1. CdTe (Pnnm): hybrid DFT (HSE06) calculated band gap 1.6 eV; vs measured: CdTe (F-43m): band gap = 1.45 eV (298 K)